Crystal & Symmetry & Case & Theory & Result \\
\hline
MgCd3Te4 & P3m1 & on the lattice of MgZn3Te4 & r2SCAN meta-GGA & average nearest-neighbour interatomic distance 2.679 Å; average Cd-site bond length (4 nearest neighbors) 2.699 Å \\
CdMgSe$_2$ & R3m & uniaxial ε_[0001] = -3.6%, ε$_⊥$ = 0 & HSE06 hybrid DFT & average nearest-neighbour interatomic distance 2.561 Å; shortest center-to-vertex distance in the Cd coordination polyhedron 2.620 Å; longest Cd bond length in the first coordination shell 2.625 Å \\